Calculated properties

* Al12 Mn1 (Im-3, cubic), Nb-for-Mn substitution, 1-in-4 replacement: r²SCAN cell parameter a 7.469 Å, average distance from the impurity site to the 12 nearest atoms 2.729 Å, relative change in volume per atom 2.188 %
* Cu5 Sc1 (P6/mmm, hexagonal), Ag-for-Cu substitution (6-fold site), 1-in-30 replacement: r²SCAN cell parameter a 4.858 Å, unit cell dimension c 4.070 Å, average distance from the impurity site to the 6 nearest atoms 2.547 Å, relative change in volume per atom 1.406 %
* 2H-SnS2: r2SCAN+D3(BJ) cell parameter a 3.659 Å, unit cell dimension c 5.954 Å, ρ 4.397 g/cc, mean nearest-neighbour (NN) spacing 2.569 Å, average nearest-neighbor distance around Sn (CN = 6) 2.569 Å; vs observed: a = 3.646, c = 5.88 Å (CdI2 type), density = 4.5 g/cm³ (288 to 298 K)
* PbCdSnTe3 (P1): PBEsol cell parameter a 4.433 Å, b-axis lattice constant 8.795 Å, unit cell dimension c 9.878 Å
* In1 Ti3 (Pmmn, orthorhombic): r²SCAN cell parameter a 4.786 Å, b-axis lattice constant 5.709 Å, unit cell dimension c 5.275 Å, ρ 5.954 g/cc, mean nearest-neighbour (NN) spacing 2.836 Å, shortest interatomic distance d_min 2.817 Å
* B2 Ru1 (Pmmn, orthorhombic), Be-for-Ru substitution, 1-in-8 replacement: r²SCAN cell parameter a 2.837 Å, b-axis lattice constant 4.625 Å, unit cell dimension c 4.016 Å, average distance from the impurity site to the 8 nearest atoms 2.143 Å, relative change in volume per atom -2.001 %
* Ni5 Pd1 Pt2 (R3m, rhombohedral), Ag-for-Ni substitution (site 1 of 5), x_Ag = 5%: PBEsol cell parameter a 2.644 Å, unit cell dimension c 49.80 Å, average distance from the impurity site to the 12 nearest atoms 2.636 Å, relative change in volume per atom 1.407 %
* Sc5 Si3 (P63/mcm, hexagonal), Mg-for-Sc substitution (15-fold site), 1-in-20 replacement: r²SCAN cell parameter a 7.873 Å, unit cell dimension c 5.855 Å, average distance from the impurity site to the 15 nearest atoms 3.258 Å, relative change in volume per atom -0.025 %
* Pd2BiO4 (P-1), In substituting for Bi, 1 in 4: r²SCAN cell parameter a 5.616 Å, b-axis lattice constant 6.142 Å, unit cell dimension c 6.385 Å, average distance from the impurity site to the 7 nearest atoms 2.344 Å, relative change in volume per atom -2.493 %
* Al4 Ni5 Sc1 (P4/mmm, tetragonal), Ag-for-Ni substitution (14-fold site), 1-in-20 replacement: r²SCAN cell parameter a 2.902 Å, unit cell dimension c 15.05 Å, average distance from the impurity site to the 14 nearest atoms 2.730 Å, relative change in volume per atom 1.731 %
* C1 Si1 Ta1 V1 (P-3m1, trigonal): r²SCAN cell parameter a 3.085 Å, unit cell dimension c 12.12 Å
* rock salt MgSe (Fm-3m, cubic): HSE06 cell parameter a 5.466 Å; vs observed: a = 5.45 Å (rock-salt, 298 K)
* beta-HgS (F-43m, cubic), Sb-for-S substitution, 1-in-16 replacement: r²SCAN cell parameter a 5.963 Å, average distance from the impurity site to the 4 nearest atoms 2.692 Å, relative change in volume per atom 1.773 %
* InSb5Te9 (P3m1), Si substituting for Sb (site 4 of 5), 6.67% Si: r2SCAN+rVV10 cell parameter a 4.258 Å, unit cell dimension c 30.76 Å, average distance from the impurity site to the 6 nearest atoms 2.901 Å, relative change in volume per atom -1.016 %
* layered perovskite Sr2RuO4, Rh-for-Ru substitution, 1-in-5 replacement: r²SCAN cell parameter a 3.902 Å, unit cell dimension c 12.63 Å, average distance from the impurity site to the 6 nearest atoms 2.011 Å, relative change in volume per atom 1.364 %
* Co1 Ga1 Pt1 Ti1 (I-4m2, tetragonal): r²SCAN cell parameter a 3.880 Å, unit cell dimension c 7.193 Å, ρ 11.39 g/cc, mean nearest-neighbour (NN) spacing 2.645 Å, shortest interatomic distance d_min 2.645 Å